{"formula": "B1 aluminum nitride(1 1 0) slab", "case": "d_slab = 21.5 Å", "xc": "DFT-PBEsol", "surface energy [J/m2]": 3.42}
{"formula": "CdHgZnTe3(0 1 0) slab", "sg": "#8", "case": "d_slab = 4.6 Å", "xc": "DFT-PBE", "surface energy [J/m2]": 0.13}
{"formula": "D022 TaAl3", "sg": "I4/mmm", "case": "(100) surface, 3.8 Å film", "xc": "DFT-PBEsol", "surface energy [J/m2]": 2.20}
{"formula": "Al2NP", "sg": "P3m1", "case": "(11-20) surface, 8.7 Å film", "xc": "PBE+D3(BJ)", "remark": "doubtful: it includes the strain energy of another functional's geometry", "surface energy [J/m2]": 0.62}
{"formula": "InGaAlP3", "sg": "P3m1", "case": "(11-20) surface, 8.0 Å film", "xc": "revPBE", "remark": "doubtful: it includes the strain energy of another functional's geometry", "surface energy [J/m2]": 0.58}
{"formula": "AlSb (aluminum antimonide)", "sg": "#216", "case": "(1 1 0) surface, d_slab = 13.1 Å", "xc": "PBE+D3", "remark": "doubtful: it includes the strain energy of another functional's geometry", "surface energy [J/m2]": 0.74}
{"formula": "WAlN2(11-20) slab", "sg": "#156", "case": "d_slab = 4.5 Å", "xc": "DFT-PBE", "surface energy [J/m2]": 1.50}
{"formula": "HfZrTiN3(0 1 0) slab", "sg": "#44", "case": "d_slab = 6.7 Å", "xc": "DFT-PBEsol", "surface energy [J/m2]": 1.56}